Crystal	Symmetry	System	Theory	Result	experiment
tantalum molybdenum nitride Ta2MoN2	P4/nmm	-	r2SCAN	density 13.84 g/cm³; energy above competing phases 136 meV/atom; cohesive energy 7.18 eV/atom; states at Fermi level 0.32 per eV per atom	-
monoclinic lanthanum orthotantalate	-	-	r2SCAN	density 7.78 g/cm³; energy above competing phases -54 meV/atom; cohesive energy 7.40 eV/atom	-
GaAl2P3	Cc	-	r²SCAN+rVV10	density 2.95 g/cm³; energy above competing phases 3 meV/atom; cohesive energy 4.18 eV/atom	-
copper mercury aluminum sulfide CuHg2AlS4	I-42m	-	r²SCAN+rVV10	density 5.97 g/cm³; energy above competing phases 36 meV/atom; cohesive energy 3.27 eV/atom	-
AgCuZnSnTe4	I-4	-	r2SCAN	density 5.92 g/cm³; energy above competing phases 10 meV/atom; cohesive energy 2.83 eV/atom	-
Nb4GaGeC2	P-6m2	-	r2SCAN	density 7.75 g/cm³; energy above competing phases 16 meV/atom; cohesive energy 6.55 eV/atom; states at Fermi level 0.34 per eV per atom	-
double perovskite Ca2FeOsO6	P21/c	-	r2SCAN	density 6.18 g/cm³; energy above competing phases -38 meV/atom; cohesive energy 5.64 eV/atom	-
intermetallic UNiIr2	P4/mmm	-	r2SCAN	density 18.13 g/cm³; energy above competing phases 6 meV/atom; cohesive energy 6.63 eV/atom; states at Fermi level 1.17 per eV per atom	-
Mn2RhSe4	C2/m	-	r2SCAN	density 6.45 g/cm³; energy above competing phases 76 meV/atom; cohesive energy 3.83 eV/atom; states at Fermi level 0.29 per eV per atom	-
Ag4HgGe2S7	Cc	-	r2SCAN	density 5.24 g/cm³; energy above competing phases 0 meV/atom; cohesive energy 3.17 eV/atom	density 5.321 g/cm³ (monoclinic, X-ray density)
silver platinum oxide AgPtO2	P2/m	-	r2SCAN	density 10.31 g/cm³; energy above competing phases 42 meV/atom; cohesive energy 4.00 eV/atom	-
Sc7Hf28PN35	R3	no spin	r2SCAN	density 11.62 g/cm³; cohesive energy 7.18 eV/atom; states at Fermi level 0.262 per eV per atom	-
silver(II) trifluoromethanesulfonate	P-1	-	r²SCAN+rVV10	density 3.02 g/cm³; energy above competing phases 174 meV/atom; cohesive energy 4.16 eV/atom	-
tantalum molybdenum gallium carbide TaMo3Ga2C2	P3m1	-	r2SCAN	density 9.72 g/cm³; energy above competing phases 69 meV/atom; cohesive energy 5.95 eV/atom; states at Fermi level 0.53 per eV per atom	-
samarium digermanate	C2/m	-	r2SCAN	density 5.69 g/cm³; energy above competing phases 24 meV/atom	-
intermetallic SrCu	P63/mmc	-	r2SCAN	density 4.03 g/cm³; energy above competing phases -30 meV/atom; cohesive energy 2.92 eV/atom; states at Fermi level 0.51 per eV per atom	-